Calculated properties

La on Si's site in a stack of amorphous HfO2 and amorphous SiO2 between TiN(001) electrodes with 1.7 more O per nm² (3.5 Å from the electrode's outer plane at interface 2 (with the amorphous SiO2), in the amorphous SiO2, at a site bonded to 4 O, 8.6×10¹³ per cm²) was studied in r2SCAN (remark: one site in one model; the defect moves or rebonds away from this site; includes another atom's leaving its site; not checked against measurements), where its formation energy at the electrode's Fermi level (against double hcp La and Si) equals -1.29 eV.

the C_O substitutional defect in the TiN(001)/m-HfO₂(010)/TiN(001) heterostructure with 3.7 O/nm² in excess (in m-HfO₂, 9.9 Å from the outermost atomic plane of the electrode at interface 1, coordinated by 3 Hf, 9.4×10¹³ cm⁻²) was studied in r2SCAN (remark: one site in one model; not checked against measurements), where its formation energy at the electrode's Fermi level (against graphite and O2 molecules) equals 9.00 eV.

Within LAK, Mo on Hf's site in a stack of monoclinic HfO2(010) between Mo(110) electrodes (in m-HfO₂, 10.4 Å from the outermost atomic plane of the electrode at interface 1, coordinated by 7 O, 9.4×10¹³ cm⁻²) (remark: one site in one model; not checked against measurements) is found to have a formation energy at the electrode's Fermi level (against bcc Mo and hcp Hf) of 5.21 eV.

the La_Al substitutional defect in an Ru(0001)/amorphous Al₂O₃/Ru(0001) metal-insulator-metal stack (distance to the outermost electrode plane 4.1 Å, interface 1, in am-Al₂O₃, coordination 5 O, sheet density 10.5×10¹³ cm⁻²) was studied in HSE06 (remark: one site in one model; the defect moves or rebonds away from this site; run without spin; a hybrid's energy for a metal is a doubtful reference; not checked against measurements), where its formation energy at the electrode's Fermi level (against double hcp La and fcc Al) equals -1.02 eV.